First-principles data

* Rb3ReO4 (Imm2, No. 44), +1.2% [001] uniaxial strain: MACE-MPA-0+D3(BJ) (machine-learned potential) (remark: doubtful: it relaxed to a cell whose proportions differ from the given one's by over 8%) volume 22 Å³/atom
* ZrRuFeSn (F-43m, No. 216): WC (remark: doubtful: it includes the strain energy of another functional's geometry) formation energy -0.4 eV/atom